Relaxed structures from a DFT study of the gas-phase abstraction Cu(P(CH3)3)(acac) + Cl → Cu(CH3C(O)CHC(CH2)O)(P(CH3)3) + HCl; acac: acetylacetonate

They can include metastable forms and fragments. Learned potentials proposed many of the starting structures.

The reactants' complex (8 C, 1 Cl, 1 Cu, 16 H, 2 O and 1 P atoms, doublet), relaxed in ωB97X-D3(BJ):
29
pbc="F F F"
Cu -0.67 0.007 0.8
C 3.267 -0.353 -0.758
H 3.504 0.722 -0.748
H 4.156 -0.924 -0.456
H 2.996 -0.62 -1.791
C 2.081 -0.605 0.144
O 1.022 0.036 -0.176
C 2.207 -1.486 1.222
H 3.171 -1.97 1.378
C 1.157 -1.795 2.119
C 1.408 -2.778 3.239
H 2.429 -3.183 3.228
H 0.682 -3.601 3.159
H 1.222 -2.273 4.199
O -0.009 -1.312 2.074
C -3.405 0.62 -1.265
H -3.967 0.736 -0.329
H -3.846 1.246 -2.056
H -3.448 -0.436 -1.569
P -1.683 1.087 -0.952
C -1.736 2.868 -0.627
H -2.266 3.027 0.322
H -0.708 3.245 -0.522
H -2.242 3.408 -1.442
C -0.867 0.948 -2.569
H -1.371 1.564 -3.33
H -0.872 -0.104 -2.889
H 0.18 1.264 -2.462
Cl -2.389 0.662 2.056
